ordered MgSnS1.5Se0.5 (Pm, #6) by MACE-MPA-0 (machine-learned potential) => bulk modulus B 58 GPa